{"compound": "MoAl4", "space_group": "Cmmm", "method": "DFT-r2SCAN", "spin polarization of the current (negative for minority spin) [%]": 4, "smallest principal plasma frequency [eV]": 3.59, "max. eigenvalue of the ω_p tensor [eV]": 6.44, "resistivity–MFP product [10⁻¹⁶ Ω m²]": 10.7, "best-axis ρλ product [10⁻¹⁶ Ω m²]": 7.4, "resistivity times electron mean free path along the axis where the product is largest [10⁻¹⁶ Ω m²]": 19.8}
{"compound": "monoclinic BeZr2As", "space_group": "P21/m, No. 11", "method": "DFT-r2SCAN", "net magnetic moment μ [μB per atom]": 0.00}
{"compound": "tetragonal InAgSiSe4", "space_group": "I-4, No. 82", "system": "(121) slab", "method": "r2SCAN+rVV10", "remark": "may be polar", "E_surf [J/m2]": 0.68}
{"compound": "W3Ni3C", "space_group": "Fd-3m", "method": "DFT-r2SCAN", "E_form [eV/atom]": -0.02}